First-principles data

Compound  Space group  Case  Functional  Remark  Result
YIn₂GaN₄  No. 111  at the lattice parameters of YScIn₂N₄  DFT (r2SCAN)  -  nearest-neighbor distance averaged over all atoms 2.107 Å; avg. NN distance at the Ga site (4 neighbors) 2.031 Å
MoFeCoPb  No. 216  at the lattice parameters of CrFeCoPb  DFT (r2SCAN)  -  nearest-neighbor distance averaged over all atoms 2.644 Å; avg. NN distance at the Mo site (8 neighbors) 2.644 Å
gamma-indium monoselenide  -  shear strain of +3% between the [11̄00] and [0001] directions  HSE06+D3  -  nearest-neighbor distance averaged over all atoms 2.638 Å; d_min(In–first shell) 2.637 Å; maximum first-shell In–neighbour separation r_max 2.788 Å
In₃GaTe₂Se₂  No. 160  shear strain of +2.25% between the [11̄00] and [112̄0] directions  r²SCAN+D3(BJ)  -  nearest-neighbor distance averaged over all atoms 2.690 Å; d_min(Se–first shell) 2.556 Å; maximum first-shell Se–neighbour separation r_max 2.668 Å
CaCu₂Au₃  No. 191  at the lattice parameters of CaCu₂Zn₃  DFT (r2SCAN)  -  nearest-neighbor distance averaged over all atoms 2.617 Å; avg. NN distance at the Au site (8 neighbors) 2.574 Å
tin(IV) sulfide  No. 58  at the lattice parameters of PbS₂  DFT (r2SCAN)  -  nearest-neighbor distance averaged over all atoms 2.382 Å; avg. NN distance at the Sn site (6 neighbors) 2.985 Å
w-boron nitride  -  shear strain of +3.38% between the [11̄00] and [112̄0] directions  DFT (r2SCAN)  -  nearest-neighbor distance averaged over all atoms 1.545 Å; d_min(N–first shell) 1.545 Å; maximum first-shell N–neighbour separation r_max 1.578 Å
HfZr₅Rh₄Cu₂  No. 107  +4.5% biaxial strain in (110), no Poisson relaxation  DFT (r2SCAN)  -  nearest-neighbor distance averaged over all atoms 2.878 Å; d_min(Cu–first shell) 2.850 Å; maximum first-shell Cu–neighbour separation r_max 3.531 Å
CdHfO3  Cmcm  on the lattice of CaHfO3  hybrid DFT (HSE06)  -  nearest-neighbor distance averaged over all atoms 2.136 Å; avg. NN distance at the Cd site (8 neighbors) 2.506 Å
Hg₃ZnSeTe₃  No. 25  +2.4% biaxial strain in (001), no Poisson relaxation  DFT (r2SCAN)  -  nearest-neighbor distance averaged over all atoms 2.714 Å; d_min(Zn–first shell) 2.679 Å; maximum first-shell Zn–neighbour separation r_max 2.727 Å
Al₄NP₃  No. 38  at the lattice parameters of Ga₄NP₃  DFT (r2SCAN)  -  nearest-neighbor distance averaged over all atoms 2.155 Å; avg. 1NN shell distance (Al site) 2.223 Å
lutetium orthosilicate  No. 141  at the lattice parameters of Sc₂SiO₅  DFT (r2SCAN)  -  nearest-neighbor distance averaged over all atoms 1.793 Å; avg. NN distance at the Lu site (6 neighbors) 2.131 Å
OsSi₄As₄  No. 1  at the lattice parameters of OsSi₄P₄  DFT (r2SCAN)  -  nearest-neighbor distance averaged over all atoms 2.277 Å; avg. NN distance at the As site (4 neighbors) 2.340 Å
Ru2Al  P-3m1  on the lattice of Cu2Al  DFT (PBEsol)  -  nearest-neighbor distance averaged over all atoms 2.508 Å; avg. NN distance at the Ru site (14 neighbors) 2.683 Å
ScBiS₃  No. 161  uniaxial strain ∥ [11̄00]: +1.6%, transverse dimensions constant  hybrid DFT (HSE06)  -  nearest-neighbor distance averaged over all atoms 2.594 Å; d_min(Sc–first shell) 2.563 Å; maximum first-shell Sc–neighbour separation r_max 2.645 Å
Y2FeZnO6  R-3  on the lattice of La2FeZnO6  DFT (PBEsol)  -  nearest-neighbor distance averaged over all atoms 1.985 Å; avg. NN distance at the Y site (9 neighbors) 2.575 Å
cubic potassium tantalum oxide  -  shear strain of +1.2% between the [001] and [110] directions  DFT (r2SCAN)  -  nearest-neighbor distance averaged over all atoms 2.158 Å; d_min(O–first shell) 1.995 Å; maximum first-shell O–neighbour separation r_max 1.995 Å
CaMg₂As₂O₈  No. 147  at the lattice parameters of CaMg₂P₂O₈  DFT (r2SCAN)  -  nearest-neighbor distance averaged over all atoms 1.738 Å; avg. NN distance at the As site (4 neighbors) 1.668 Å
WV2S5Te  Cm  on the lattice of WMo2S5Te  r²SCAN+D3(BJ)  -  nearest-neighbor distance averaged over all atoms 2.389 Å; avg. NN distance at the V site (6 neighbors) 2.410 Å
HfWTi2Si4  Pm  on the lattice of HfZrTi2Si4  DFT (r2SCAN)  -  nearest-neighbor distance averaged over all atoms 2.536 Å; avg. NN distance at the W site (7 neighbors) 2.707 Å
ZrPtS₃Te  No. 156  +1% biaxial strain in (0001), no Poisson relaxation  r²SCAN+D3(BJ)  -  nearest-neighbor distance averaged over all atoms 2.551 Å; d_min(Pt–first shell) 2.479 Å; maximum first-shell Pt–neighbour separation r_max 2.605 Å
Au₂In  No. 139  -  DFT (PBEsol)  -  nearest-neighbor distance averaged over all atoms 2.820 Å; a-axis length 3.638 Å; cell length c 8.480 Å; avg. NN distance at the In site (14 neighbors) 3.122 Å
GaAl₃PSb₃  No. 6  at the lattice parameters of GaAl₃PAs₃  DFT (r2SCAN)  doubtful: two programs disagree under PBEsol  nearest-neighbor distance averaged over all atoms 2.376 Å; avg. NN distance at the Sb site (4 neighbors) 2.497 Å
NaSrZnBi  No. 216  at the lattice parameters of NaSrHgBi  DFT (r2SCAN)  -  nearest-neighbor distance averaged over all atoms 3.419 Å; avg. NN distance at the Zn site (8 neighbors) 3.419 Å